First-principles data

## monoclinic hafnium dioxide (space group P2_1/c), rhodium-for-hafnium substitution
r2SCAN with HSE06 band edges results
remark: less sure for a partly filled d or f shell; an unsure finite-size correction; the host's gap may be too narrow
(5-/3-) thermodynamic transition level above the valence band edge: 5.33 eV
(5-/3-) thermodynamic transition level below the conduction band edge: 0.35 eV

## ordered Hf0.5Zr0.5O2 (space group P-1), calcium-for-zirconium substitution, atomically ordered alloy
DD-RSH-CAM results
(+/2+) thermodynamic transition level above the valence band edge: 0.97 eV
(+/2+) thermodynamic transition level below the conduction band edge: 5.56 eV
(0/+) thermodynamic transition level above the valence band edge: 1.60 eV
(0/+) thermodynamic transition level below the conduction band edge: 4.93 eV
(2-/0) thermodynamic transition level above the valence band edge: 1.96 eV
(2-/0) thermodynamic transition level below the conduction band edge: 4.57 eV

## ordered Mg0.75Cd0.25Te (space group P-43m), rhodium-for-cadmium substitution, atomically ordered alloy
HSE06 results
remark: spin-orbit coupling matters here, and is left out; less sure for a partly filled d or f shell; the host's gap may be too narrow
(0/+) thermodynamic transition level above the valence band edge: 0.31 eV
(0/+) thermodynamic transition level below the conduction band edge: 2.44 eV
(-/0) thermodynamic transition level above the valence band edge: 1.75 eV
(-/0) thermodynamic transition level below the conduction band edge: 1.00 eV

## elemental silicon, gold–aluminum complex (Au_Si–Al_Si), ground-state configuration in each charge state
r2SCAN results
remark: the spin is unsure
(0/+) thermodynamic transition level above the valence band edge: 0.05 eV
pressure coefficient of the energy separation from the VBM up to the (+1/0) level: 0 meV/GPa
pressure derivative of the (+1/0) level depth below the conduction-band minimum: -17 meV/GPa

## 2H-molybdenum(IV) selenide (space group P6_3/mmc), gold-for-molybdenum substitution
DD-RSH-CAM results
remark: spin-orbit coupling matters here, and is left out; less sure for a partly filled d or f shell
(0/+) thermodynamic transition level above the valence band edge: 0.24 eV
(0/+) thermodynamic transition level below the conduction band edge: 1.15 eV
(-/0) thermodynamic transition level above the valence band edge: 0.59 eV
(-/0) thermodynamic transition level below the conduction band edge: 0.79 eV

## extra Sr atom in amorphous sp²-bonded BN, lowest-energy site per supercell, averaged over supercells
r2SCAN results
remark: not checked against measurements; the glass is a bond-switching model; charge or spin leaves the guest in some cells; a charge between them is left out, as it didn't stay on the guest
(0/2+) thermodynamic transition level above the valence band edge: 1.36 eV

## ordered Ga0.125Al0.875N (space group Cm), platinum interstitial, atomically ordered alloy
r2SCAN with HSE06 band edges results
remark: a lower state may be missing; not converged with the cell's size; spin-orbit coupling matters here, and is left out; less sure for a partly filled d or f shell; the host's gap may be too narrow
(0/+) thermodynamic transition level above the valence band edge: 1.97 eV
(0/+) thermodynamic transition level below the conduction band edge: 3.26 eV
(-/0) thermodynamic transition level above the valence band edge: 4.37 eV
(-/0) thermodynamic transition level below the conduction band edge: 0.86 eV

## magnesium monoxide, carbon-for-oxygen substitution, spin-polarized, total moment 0 μB at charge state +6 and 1 μB at charge state +5
HSE06 results
remark: it has rearranged away from the named sites; one charge is never the lowest (negative U); an unsure charge correction
(5+/6+) thermodynamic transition level above the valence band edge: 0.06 eV
(5+/6+) thermodynamic transition level below the conduction band edge: 6.48 eV

## C-type yttrium(III) oxide, silicon–calcium complex (Si_Y–Ca_Y), ground-state configuration in each charge state
HSE06 results
remark: its two charges lie on unlike sites or axes; not checked against measurements
(0/+) thermodynamic transition level above the valence band edge: 1.06 eV
pressure coefficient of the energy separation from the VBM up to the (+1/0) level: -10 meV/GPa
pressure derivative of the (+1/0) level depth below the conduction-band minimum: 39 meV/GPa

## 4H-carborundum (space group P6_3mc), fluorine–vacancy complex (F_i–V_Si), Si(h) site, total magnetization 1 μ_B (q = 0) and 2 μ_B (q = -1)
r2SCAN results
remark: the spin is unsure; may be a broken-symmetry spin state; this method missed its lab check
(-/0) thermodynamic transition level above the valence band edge: 1.44 eV
(-/0) thermodynamic transition level below the conduction band edge: 1.16 eV

## zinc-blende AlP (space group F-43m), Pb on Al's site
DD-RSH-CAM results
remark: spin-orbit coupling matters here, and is left out; a lower state may be missing; a charge may not be stable; this method missed its lab check
(-/0) thermodynamic transition level above the valence band edge: 2.48 eV
(-/0) thermodynamic transition level below the conduction band edge: 0.01 eV

## arsenic(III) selenide (space group C2/m), gold-for-arsenic substitution, 4i site, CN = 3 (Se), mean d = 2.47 Å
DD-RSH-CAM results
remark: a lower state may be missing; spin-orbit coupling matters here, and is left out; less sure for a partly filled d or f shell; this method missed its lab check
(2-/0) thermodynamic transition level above the valence band edge: 0.27 eV
(2-/0) thermodynamic transition level below the conduction band edge: 0.66 eV

## MgAl2O4 spinel (space group Fd-3m), Re on Al's site
r2SCAN with HSE06 band edges results
remark: spin-orbit coupling matters here, and is left out; less sure for a partly filled d or f shell; the host's gap may be too narrow
(2-/-) thermodynamic transition level above the valence band edge: 6.85 eV
(2-/-) thermodynamic transition level below the conduction band edge: 0.33 eV

## clausthalite (lead monoselenide), yttrium-for-lead substitution
r2SCAN+rVV10 with HSE06 band edges + a hydrogenic model with r2SCAN's band mass results
remark: spin-orbit coupling matters here, and is left out; this method missed its lab check
(0/+) thermodynamic transition level above the valence band edge: 0.72 eV
(0/+) thermodynamic transition level below the conduction band edge: 0.00 eV

## zircon (ZrSiO4), iridium-for-silicon substitution
HSE06 results
remark: spin-orbit coupling matters here, and is left out; less sure for a partly filled d or f shell; the host's gap may be too narrow
(-/0) thermodynamic transition level above the valence band edge: 3.75 eV
(-/0) thermodynamic transition level below the conduction band edge: 2.71 eV
(4-/3-) thermodynamic transition level above the valence band edge: 5.36 eV
(4-/3-) thermodynamic transition level below the conduction band edge: 1.10 eV

## YAG (yttrium aluminium garnet) (space group Ia-3d), vanadium-for-yttrium substitution
G0W0 from r2SCAN + r2SCAN relaxation energies results
remark: less sure for a partly filled d or f shell; the host's gap may be too narrow; not converged with the cell's size; not checked against measurements
(+/2+) thermodynamic transition level above the valence band edge: 1.38 eV

## ordered Ga0.875Al0.125As (space group F-43m), gold-for-aluminum substitution, atomically ordered alloy
DD-RSH-CAM results
remark: spin-orbit coupling matters here, and is left out; may be too deep; less sure for a partly filled d or f shell; a less sure level
(-/0) thermodynamic transition level above the valence band edge: 0.49 eV
(-/0) thermodynamic transition level below the conduction band edge: 1.21 eV

## hexagonal La2O3 (space group P-3m1), Al on La's site next to N on O's site, in its lowest form at each charge
r2SCAN results
remark: its two charges lie on unlike sites or axes; not checked against measurements
(2+/4+) thermodynamic transition level above the valence band edge: 1.08 eV
pressure coefficient of the energy separation from the VBM up to the (+4/+2) level: -32 meV/GPa
pressure derivative of the (+4/+2) level depth below the conduction-band minimum: 34 meV/GPa

## rhombohedral LaAlO3 (space group R-3c), Co on Al's site, net spin 1 μB at charge +1 and 0 μB at charge 0
HSE06 results
(0/+) thermodynamic transition level above the valence band edge: 0.96 eV
(0/+) thermodynamic transition level below the conduction band edge: 4.51 eV

## Pb on W's site in free-standing monolayer 2H-WSe2
r2SCAN+rVV10+SOC results
remark: such values missed their lab check
(0/+) thermodynamic transition level above the valence band edge: -0.15 eV
(0/+) thermodynamic transition level below the conduction band edge: 1.56 eV
charge-state transition energy E(+1/0) on the absolute vacuum scale: -5.24 eV
(-/0) thermodynamic transition level above the valence band edge: 0.70 eV
(-/0) thermodynamic transition level below the conduction band edge: 0.71 eV
charge-state transition energy E(0/-1) on the absolute vacuum scale: -4.39 eV

## α-quartz silicon(IV) oxide, copper–boron complex (Cu_i–B_Si), μ_tot(q = -1) = 1 μB, μ_tot(q = -2) = 0 μB, q = -2 in a metastable atomic configuration
DD-r2SCAN results
remark: one charge is never the lowest (negative U)
(2-/-) thermodynamic transition level above the valence band edge: 8.50 eV
(2-/-) thermodynamic transition level below the conduction band edge: 2.08 eV

## ordered Mg0.5Zn0.5Se (space group P-4m2), copper-for-magnesium substitution, atomically ordered alloy
r2SCAN+rVV10 with HSE06 band edges results
remark: less sure for a partly filled d or f shell; the host's gap may be too narrow; this method missed its lab check
(0/+) thermodynamic transition level above the valence band edge: 0.37 eV
(0/+) thermodynamic transition level below the conduction band edge: 2.58 eV
(-/0) thermodynamic transition level above the valence band edge: 1.21 eV
(-/0) thermodynamic transition level below the conduction band edge: 1.73 eV

## tetragonal strontium titanium oxide (space group I4/mcm), gold-for-titanium substitution, spin-polarized, total moment 0 μB at charge state +1 and 1 μB at charge state 0
DD-r2SCAN results
remark: one charge is never the lowest (negative U); depends on the cell's size; may include a distortion of the host itself
(0/+) thermodynamic transition level above the valence band edge: 2.12 eV
(0/+) thermodynamic transition level below the conduction band edge: 1.63 eV

## Si2N2O (space group Cmc21), B on Si's site, net spin 1 μB at charge 0 and 0 μB at charge -1
r2SCAN results
remark: this method missed its lab check
(-/0) thermodynamic transition level above the valence band edge: 0.61 eV
(-/0) thermodynamic transition level below the conduction band edge: 5.02 eV